amorphous ternary oxide containing gallium and zinc in a mole ratio of 1 to 1, Zn atom (bonded to 4 O; 2.78 Å from the defect) at interstitial H (charge -1; as H on metal; nearest metals Zn at 1.6 Å, Zn at 2.2 Å, Zn at 2.4 Å, Zn at 2.8 Å and Ga at 2.8 Å) by LAK on r²SCAN geometries (remark: such values missed their lab check; a learned potential made the glass; usually not the lowest form at this charge; includes a lasting rearrangement of the glass) => QCC C_Q for Zn-67 -17.3 MHz
amorphous ternary oxide containing indium and zinc in a mole ratio of 1 to 3, Zn atom (bonded to 4 O at 1.91 to 2.03 Å), defect-free, melt-quenched sample 7 by LAK on r²SCAN geometries (remark: such values missed their lab check; a learned potential made the glass) => QCC C_Q for Zn-67 -16.1 MHz
amorphous ternary oxide containing indium and zinc in a mole ratio of 1 to 5, Zn atom (bonded to 4 O at 1.94 to 2.05 Å) (the lower in coupling of 2 such), defect-free, melt-quenched sample 3 by r²SCAN with semicore states (remark: such values missed their lab check; a learned potential made the glass) => QCC C_Q for Zn-67 -16.4 MHz